Calculated properties

Task: estimate the transition-state theory on HSE06-D3(BJ)//r2SCAN+rVV10 result for the reaction [C4H9O3P]H* + MoCl5 → [C4H9O3P]MoCl4* + HCl at a full inhibitor layer of butylphosphonic acid (bound by BuPO3H2 + OH* → PC4H10O3* + H2O; 0.7 per nm²) on methylated amorphous SiO$_{2}$ with 2.8 Si-CH$_{3}$/nm² and 1.4 OH/nm² (model of SiOCH) (lateral cell area 1.45 nm², under 10 Pa of gas) (remark: not checked against measurements; a chelated product may be lower; one patch of a glass that a learned potential made; the slab may have a lower form; with estimated vibrations).
Answer: log10(k$_{rev}$/s⁻¹) at 400 °C 11.0, Arrhenius activation energy for desorption of the gaseous product at 400 °C 0.47 eV and decadic logarithm of the rate constant for release of the gaseous product from the surface in s⁻¹ at 400 °C 10.2

Task: estimate the transition-state theory on rev-vdW-DF2//r2SCAN+rVV10 result for the reaction O-H* + Hf(OtBu)4 → O-Hf(OtBu)3* + tBuOH (Hf(OtBu)4 = tetrakis(tert-butoxo)hafnium) at a full inhibitor layer of trimethoxy(propyl)silane (bound by Si(nPr)(OMe)3 + H* → SiC5H13O2* + CH4O; 2.5 per nm²), less one molecule per cell, on OH-terminated amorphous HfO$_{2}$ (6.7 OH nm⁻²) (lateral cell area 1.19 nm², under 10 Pa of gas) (remark: not checked against measurements; from a constrained structure, not a true saddle; one patch of a glass that a learned potential made; the top may be a constrained point on the way into the layer; with estimated vibrations).
Answer: log10(k$_{rev}$/s⁻¹) at 250 °C 9.1 and base-10 logarithm of the reactive sticking coefficient, 250 °C -15.2

Q: What does transition-state theory on optB88-vdW//r2SCAN+rVV10 give for the reaction AcOH → OAc* + H* (by O-H scission; AcOH = acetic acid) on clean W(110) surface (lateral cell area 1.13 nm², under 10 Pa of gas) (remark: r2SCAN+rVV10 missed its lab check on sticking probabilities; with estimated vibrations)?
A: The log10(k$_{rev}$/s⁻¹) at 250 °C is -2.0 and the base-10 logarithm of the reactive sticking coefficient, 250 °C is 0.0.

Q: What does transition-state theory on rev-vdW-DF2//r2SCAN+rVV10 give for the reaction TiBr4 → TiBr3* + Br* on clean Ru(0001) surface (lateral cell area 1.01 nm², under 10 Pa of gas) (remark: this method missed its lab check on sticking probabilities; a higher saddle may lie on the way; other bonds change too)?
A: The log10(k$_{rev}$/s⁻¹) at 250 °C is 10.0.